Computed values

* Sr$_{5}$LaAlHf$_{3}$Ge$_{2}$O$_{18}$ [Cm]: r2SCAN volume 12.3 Å³/atom
* ZrSn$_{3}$O$_{8}$ [P$\bar{4}$2$_{1}$m]: r2SCAN volume 12.3 Å³/atom
* Ba2Zn2As2O [P-4m2]: r2SCAN+rVV10 volume 23.2 Å³/atom
* Mg$_{2}$AsN$_{3}$ [Cmc2$_{1}$]: r2SCANh volume 11.9 Å³/atom
* TlLaGe$_{2}$O$_{6}$ [C2/c]: r2SCAN volume 16.1 Å³/atom
* Yb$_{4}$Mg$_{2}$Sb$_{2}$S$_{3}$ [P$\bar{3}$m1]: r2SCAN+rVV10 volume 24.0 Å³/atom
* LuY$_{2}$CuO$_{6}$ [P2/c]: r2SCAN volume 12.7 Å³/atom
* W$_{5}$Ni$_{6}$Pd$_{7}$ [Pmmm]: r2SCAN volume 13.5 Å³/atom